Computed values

PBEsol on HSE06 geometries predicts that Hf on Al's site next to Hf on Al's site in α-Al2O3 [R-3c] (charge +1, spin 1/2, about D3 symmetry, nucleus: Al with 6 O at 1.84 to 1.97 Å, 3.27 Å from the atom with the most spin, mean of 6 alike) has an e²qQ/h of ²⁷Al of 2.17 MHz and a N↑ − N↓ in the atom's Voronoi cell of 0.000 electrons.
DD-PBE0 on HSE06 geometries predicts that the Zn_Al-Ca_Al associate in 2H-aluminium nitride (charge -1, spin 1/2, about Cs symmetry, nucleus: Al with 4 N at 1.88 to 1.90 Å, 3.21 Å from the atom with the most spin) has an e²qQ/h of ²⁷Al of 2.12 MHz and a N↑ − N↓ in the atom's Voronoi cell of -0.001 electrons.